Calculated properties

Task: estimate the r²SCAN+rVV10 result for a free-standing rutile (P42/mnm) GeO2(110) slab with 6 cation layers (2×1 cell, bare, doped with 1 Si for Ge per 36 Å² cell, dopants in the second cation layer) (remark: not checked against measurements; the k-mesh can miss a band edge).
Answer: ionisation energy (face near the dopants) 8.25 eV, ionisation energy (far face) 8.19 eV, electron affinity (face near the dopants) 6.06 eV, electron affinity (far face) 5.99 eV and calculated band gap (counting any surface states) 2.2 eV

Task: estimate the one-shot HSE06 on r²SCAN+rVV10 orbitals and geometries result for a substrate-free ultrathin film of anatase-type TiO2 (parent space group I41/amd, (101) orientation, 6 cation layers) (2×1 cell, bare, doped with 2 In for Ti and 1 O vacancy per 39 Å² cell, dopants in the outermost cation layer) (remark: not checked against measurements; the k-mesh can miss a band edge).
Answer: ionisation energy (face near the dopants) 7.79 eV and ionisation energy (far face) 8.38 eV

Q: What does one-shot HSE06 on r²SCAN+rVV10 orbitals and geometries give for an unsupported w-AlN(10-10) film (P6_3mc, 6 cation layers) (3×2 cell, bare, doped with 1 Y for Al per 92 Å² cell, dopants in the middle layers) (remark: not checked against measurements; the k-mesh can miss a band edge)?
A: The ionisation energy (face with the higher vacuum level) is 6.46 eV, the ionisation energy (face with the lower vacuum level) is 6.38 eV, the electron affinity (face with the higher vacuum level) is 2.53 eV, the electron affinity (face with the lower vacuum level) is 2.45 eV and the calculated band gap (counting any surface states) is 3.9 eV.

Task: estimate the r²SCAN+rVV10 result for a free-standing (001) slab of monoclinic (P21/c) ZrO2 with 6 cation layers (2×1 cell, bare, doped with 1 Hf for Zr per 54 Å² cell, dopants in the middle layers) (remark: not checked against measurements; the k-mesh can miss a band edge).
Answer: ionisation energy (mean of both faces) 8.11 eV, electron affinity (mean of both faces) 3.83 eV and calculated band gap (counting any surface states) 4.3 eV